Calculated properties

We ran CCSD(T)//ωB97X-D3(BJ) on AgCl(PH3) → AgCl + PH3 (gas phase) (remark: not checked against measurements) and found that its BDE at 0 K is 1.37 eV.

We ran RPA@PBEsol//r²SCAN+rVV10 on EtSH adsorbed on aminated monoclinic HfO2(001), with 3.8 bridging NH2 and 3.8 bridging OH per nm² (coverage 0.95 per nm², intact) (remark: not checked against measurements; the surface is metastable, as it has a lower form) and found that its ΔE_ads (negative means binding) is -0.52 eV.

When the reaction NH* → H* + N* on Al/Co-terminated CoAl(110) is calculated with rev-vdW-DF2, the nitrogen-hydrogen distance in the activated complex (bond being broken) is 1.56 Å, the abs(ν_imag) at the TS, rigid slab is 1010 1/cm, the Bader charge on the adsorbate in the transition state (net) is -1.22 e and the E_ZPE(TS) − E_ZPE(IS) is -0.17 eV.

We ran PBE0-D3(BJ)/SMD//B3LYP-D4 on the oxidative attack of H2O2 on the Si–Ge bond of the SiH(OH)2–GeH3 cluster model of SiGe in water (3 further explicit waters, etchant at 1 mol/L, an alternative to the lowest path found, multistep oxidation) (remark: this method missed its lab check; ωB97M-V's barriers for Ge and SiGe are far above those from measured etch rates) and found that its Gibbs energy of activation at 25 °C taken as the largest increase from the reactants or any preceding minimum is 98.4 kJ/mol.

When the aqueous conversion of [Co(C2H3N3)(H2O)5]²⁺ (octahedral, quartet, ligand bound by 1 ring N, protonated at ring N) to [Co(C2H3N3)(H2O)4]²⁺ (trigonal bipyramidal, quartet, ligand bound by 1 ring N, protonated at ring N) (balanced by liquid water; ligand, in any protonation state: 1,2,4-triazole) is calculated with LC-ωPBE-D3(BJ)/SMD//B3LYP-D4 with no outer waters (remark: not checked against measurements), the Gibbs energy change under standard-state conditions at 25 °C is 21.0 kJ/mol.

When Mo_W point defect in 1L Janus WSSe (2H), free-standing is calculated with DFT-HSE06 (remark: not checked against measurements), the neutral formation energy with elemental references body-centred cubic molybdenum and tungsten is -0.30 eV.

We ran DFT-r2SCAN on the Se_C defect in diamond (carbon) (charge +2) and found that its Se displacement from the ideal lattice site is 0.00 Å.

We ran HSE06 ΔSCF on r²SCAN+rVV10 geometries on a C atom (in C4F6; bonded to F and 2 C, and to Si of the surface) of reacted hexafluorobutadiene (turned into C5H3F6 (with CH3 from the slab, on Si)) on α-cristobalite SiO2(101) with 4.9 Si-CH3 per nm² (coverage 0.61 per nm²) (remark: not checked against measurements; other products may be lower) and found that its core-level C 1s binding-energy shift (relative to C bonded to 2 C and F in gaseous C4F6) is -1.81 eV.

When the gas-phase reaction BiH2(NEtMe) → BiH3 + MeN=CHMe is calculated with r²SCAN-D4//PBE0-D3(BJ) (remark: not checked against measurements), the reaction enthalpy at 298 K is 46.2 kJ/mol.

When TiI4 adsorbed on the Si-terminated C54 TiSi2(111) surface is calculated with detailed balance with unit sticking on r²SCAN+rVV10//rev-vdW-DF2 (remark: the same calculation in rev-vdW-DF2 missed its lab check on binding energies; some starts fell apart, so it may be short-lived), the log10 of the rate constant for desorption in s⁻¹ at 200 °C is 2.9, the log10 of the rate constant for desorption in s⁻¹ at 300 °C is 5.3 and the log10 of the rate constant for desorption in s⁻¹ at 400 °C is 7.0.

We ran DFT-r2SCAN on a Ga atom (bonded to 5 O; 3.71 Å from the defect) at interstitial H (charge -1; as a hydroxyl; nearest metals Ga at 2.4 Å, Ga at 2.5 Å, Zn at 2.5 Å, Ga at 2.7 Å and Ga at 2.9 Å) in a-GaZnO (Ga:Zn = 1:1) (remark: such values missed their lab check; a learned potential made the glass; metals trap two of the electrons, and in HSE06 such forms are almost never as stable as charge +1; includes a lasting rearrangement of the glass) and found that its ⁷¹Ga NMR quadrupolar coupling parameter C_Q is 15.3 MHz and its EFG asymmetry parameter η is 0.64.

When the K_Si defect in c-silicon is calculated with r²SCAN with HSE06 band edges, the ZPL of the conduction-band-to-defect transition (initial charge state +1) is 0.57 eV, the relaxation energy E_rel (electron capture, initial charge +1) is 0.13 eV, the average phonon energy for electron capture in charge state +1 is 28 meV, the classical NMP barrier (e⁻ capture, initial charge state +1) is 0.40 eV and the emission FWHM at 300 K for electron capture in charge state +1 is 0.20 eV.

We ran ωB97M-V//ωB97X-D3(BJ) on gaseous SnCl3I (name: trichloroiodotin) and found that its E(cation, optimized) − E(cation, neutral geometry) is -0.51 eV and its anion energy change on optimisation from the neutral molecule's geometry is -1.15 eV.

We ran r²SCAN+rVV10 on one Cu atom on free-standing graphene with a six-atom hole (one ring) whose 6 rim atoms each carry one H (at the transition state for passing through) (remark: the top is a crossing of two electronic states) and found that its d⊥ from the sheet mid-plane is 0.13 Å, its Bader charge of Cu is 0.51 e, its shortest copper–hydrogen distance is 1.82 Å, its shortest copper–carbon distance is 1.98 Å and its E_def(sheet) is 1.85 eV.

We ran rev-vdW-DF2 on cyclo[C(CH2CH3)CCHCHCH](ads) on Ru(10-15) (remark: this method missed its lab check) and found that its formation energy with CH4(g) and H2(g) as reference states is 4.72 eV.

We ran r²SCAN+rVV10 on rev-vdW-DF2 geometries on an ordered monolayer of the sulfonic acid C10H5F17O3S (R-SO3H → RSO3* + H*, R = 1H,1H,2H,2H-perfluorodecyl, H* on a surface anion) on bare (001)-oriented monoclinic WO3 surface (1.84 molecules per nm², 1 per cell) (remark: not checked against measurements; protons moved, so the layer isn't quite the equation's product) and found that its per-molecule reaction energy ΔEr (from the uncoated surface and gaseous reactant, ΔEr < 0 favorable) is -2.24 eV.

We ran ωB97M-V/SMD//B3LYP-D4 with 12 explicit outer waters on [NiCl3(OH)(H2O)2]2- in aqueous media (octahedral, triplet) (remark: a species may have a lower form) and found that its total IAO charge on the outer water molecules is -0.52 e.

We ran r²SCAN-D4//ωB97X-D3(BJ) on the gas-phase ion-pair formation e⁻ + AlH3(NCMe) → AlH3⁻ + MeCN⁺ + e⁻ (NCMe: acetonitrile) (remark: not checked against measurements) and found that its 0 K thermochemical threshold energy is 12.08 eV.

When the gas-phase dissociation InMe(NHMe) → In(NHMe) + CH3 is calculated with PBE0-D3(BJ)//ωB97X-D3(BJ) (remark: not checked against measurements), the BDE at 0 K is 0.84 eV.

When the gas-phase dissociative electron attachment e⁻ + Fe(C2H4)(CO)4 → Fe(CO)4⁻ + C2H4 is calculated with ωB97M-V//ωB97X-D3(BJ) (remark: not checked against measurements; the double hybrid and the other functionals disagree), the 0 K thermochemical threshold energy is -0.82 eV.

We ran one-shot HSE06 on r²SCAN+rVV10 orbitals and geometries on a freestanding Hf0.5Zr0.5O2 membrane with (101) faces and 6 cation layers, derived from the polar oIII polymorph (Pca2_1) (polar axis c, Hf and Zr in alternate planes, with 1 × (OH⁻ added on the positive face and H⁺ added on the negative face) per 37 Å² cell) (remark: not checked against measurements) and found that its E_surf (mean of both faces, relative to the crystal and free H2O at 0 K) is 1.20 J m⁻², its E_form from bulk monoclinic P21/c and free molecular H2O at 0 K is 525.2 meV per cation, its relative energy of the parent bulk polymorph, referenced to bulk monoclinic P21/c is 66.1 meV per cation and its formation energy per pair of surface charges from the clean film and H2O (negative when energetically favoured) is -2.331 eV.

We ran RPBE on interstitial B diffusion in face-centered cubic aluminum (path: the lowest for long-range travel) (remark: the same calculation in PBEsol missed its lab check) and found that its lowest principal component of the activation elastic dipole tensor, transition state minus the orientation average of the ground state (positive if the crystal expands) is -3.0 eV, its intermediate principal value of the saddle-point elastic dipole tensor relative to the orientation-averaged ground state (positive = expansive) is 0.1 eV and its highest principal value of the activation elastic dipole tensor (saddle point minus orientation-averaged ground state, positive for expansion) is 9.7 eV.

When cubic NiSc2 [Fd-3m] (r2SCAN structure) is calculated with DFT-HSE06, the G/A (ballistic) across (001) is 0.282 ×10¹⁵ S/m², the G/A (ballistic) across (110) is 0.291 ×10¹⁵ S/m² and the G/A (ballistic) across (111) is 0.290 ×10¹⁵ S/m².

We ran DFT-PBEsol on a rutile TiO2 supercell (8 formula units) with 1 In and 1 Ta substituting for Ti atoms (lowest arrangement found, stress-free, space group P1) (remark: not checked against measurements; functionals give different space groups) and found that its lowest optical phonon frequency ω(Γ) for the 24-atom cell with no LO-TO correction is 39 1/cm and its highest zone-centre optical phonon frequency in the 24-atom cell without LO-TO splitting is 826 1/cm.